Calculated properties

Calculations on a freestanding 0.62-nm-thick (010)-oriented thin film of TiSi$_2$ (titanium disilicide) [Fddd, no. 70] (a < b < c, 9 atomic layers thick, both surfaces Si-terminated and cut 0.72 Å above the next Ti layer, ordered N adlayer of 4.9 atoms/nm² on the top surface, transport along [10$\bar{1}$] at 300 K) with RPBE on rescaled r²SCAN geometries (remark: not checked against measurements; partly reconstructed from the ideal cut) yield a ballistic electrical conductance per unit width with a rigid -0.2 eV shift of the Fermi level of 2.36 G₀/nm, a ballistic electrical conductance per unit width with a rigid -0.1 eV shift of the Fermi level of 2.00 G₀/nm, a ballistic electrical conductance per unit width with a rigid +0.1 eV shift of the Fermi level of 3.17 G₀/nm and a ballistic electrical conductance per unit width with a rigid +0.2 eV shift of the Fermi level of 2.87 G₀/nm. Calculations on a freestanding 0.79-nm-thick (0001)-oriented thin film of Co (cobalt) [P6$_3$/mmc, no. 194] (4-atomic-layer slab, ordered F adsorption on the top side at a coverage of 9.6 × 10¹⁴ atoms/cm², conduction along [11$\bar{2}$0] at 300 K) with RPBE on rescaled PBEsol geometries (remark: not checked against measurements; a lower magnetic state may have been missed) yield a ballistic electrical conductance per unit width with a rigid -0.2 eV shift of the Fermi level of 9.36 G₀/nm, a ballistic electrical conductance per unit width with a rigid -0.1 eV shift of the Fermi level of 8.90 G₀/nm, a ballistic electrical conductance per unit width with a rigid +0.1 eV shift of the Fermi level of 9.42 G₀/nm and a ballistic electrical conductance per unit width with a rigid +0.2 eV shift of the Fermi level of 9.79 G₀/nm.